Simulation summary

| crystal | system | functional | remark | calculated pre-reaction bandgap of the thin slab with surface states included [eV] | pre-reaction HOMO level of the slab relative to E_vac [eV] | vacuum-aligned lowest empty level of the slab before the surface reaction [eV] |
|---|---|---|---|---|---|---|
| (101) face of α-cristobalite (SiO2) bearing 4.9 single silanols (≡Si–OH) per square nanometre | reaction Mg-O-H* + SiMe3(NMe2) → Mg-O-SiMe3* + HNMe2 (next cycle's ligand exchange; following O-H* + MgCp2 → O-Mg(C5H5)* + CpH and then O-Mg(C5H5)* + H2O → O-Mg(OH)* + CpH; the grafted Mg is bonded to two O and one OH of the surface), 1.63 nm² supercell | HSE06-D3(BJ)//r²SCAN+rVV10 | the reference surface relaxed to a lower form; the starting fragment isn't quite the equation's | 6.62 | -7.90 | -1.29 |